We ran r2SCAN meta-GGA on La7Tl in Fm-3m and found that its ρ is 7.16 g/cm^3, its energy of cohesion is 3.82 eV per atom and its Fermi-level density of states is 1.24 per eV per atom.

When AlAs2GaO8 in P-31m is calculated with r²SCAN+rVV10, the ρ is 5.66 g/cm^3, the E_hull (compound itself excluded from the hull) is 53 meV atom⁻¹ and the energy of cohesion is 4.89 eV per atom.

When S11Sb2Ti4 in P-1 is calculated with r²SCAN+rVV10, the ρ is 3.28 g/cm^3, the E_hull (compound itself excluded from the hull) is 49 meV atom⁻¹ and the energy of cohesion is 4.59 eV per atom.

We ran r2SCAN meta-GGA on AlBa2BiO6 in Fm-3m and found that its ρ is 7.50 g/cm^3, its E_hull (compound itself excluded from the hull) is 27 meV atom⁻¹ and its energy of cohesion is 5.15 eV per atom.

When Al5As12Ga4In3 in I-4 is calculated with r2SCAN meta-GGA, the ρ is 4.76 g/cm^3, the E_hull (compound itself excluded from the hull) is 10 meV atom⁻¹ and the energy of cohesion is 3.46 eV per atom.

We ran r2SCAN meta-GGA on AgInMg2 in P4/mmm and found that its ρ is 5.54 g/cm^3, its E_hull (compound itself excluded from the hull) is 16 meV atom⁻¹, its energy of cohesion is 2.33 eV per atom and its Fermi-level density of states is 0.31 per eV per atom.

When V15RhB16 in Pmm2 is calculated with r2SCAN meta-GGA, the ρ is 5.98 g/cm^3, the E_hull (compound itself excluded from the hull) is 28 meV atom⁻¹, the energy of cohesion is 6.31 eV per atom and the Fermi-level density of states is 0.40 per eV per atom.

When AgBa2P in Fm-3m is calculated with r²SCAN+rVV10, the ρ is 5.64 g/cm^3, the E_hull (compound itself excluded from the hull) is 97 meV atom⁻¹ and the energy of cohesion is 3.58 eV per atom.

We ran r2SCAN meta-GGA on B2Co2Eu in I4/mmm and found that its ρ is 7.55 g/cm^3, its E_hull (compound itself excluded from the hull) is -41 meV atom⁻¹, its energy of cohesion is 5.17 eV per atom and its Fermi-level density of states is 0.41 per eV per atom.

We ran r²SCAN+rVV10 on In10MgS6Se10 in P2/m and found that its ρ is 5.31 g/cm^3, its E_hull (compound itself excluded from the hull) is 26 meV atom⁻¹ and its energy of cohesion is 3.48 eV per atom.

When AlGaS4Si in I222 is calculated with r2SCAN meta-GGA, the ρ is 2.52 g/cm^3 and the energy of cohesion is 4.09 eV per atom.

We ran r2SCAN meta-GGA on B2BiO6Sc in R-3 and found that its ρ is 5.41 g/cm^3, its E_hull (compound itself excluded from the hull) is -4 meV atom⁻¹ and its energy of cohesion is 6.18 eV per atom.